DFT results

A15 W, dilute Zr impurity
functional: r2SCAN meta-GGA
remark: it replaces W
solution energy relative to the elemental solute: 0.51 eV
ΔV: 4.4 Å³ per solute atom

orthorhombic Co$_{2}$TaTe$_{2}$ (#62), dilute Cu impurity
functional: r2SCAN+rVV10
remark: it replaces Co; with a chemical potential of 0.0 eV for the replaced atom
solution energy relative to the elemental solute: 0.39 eV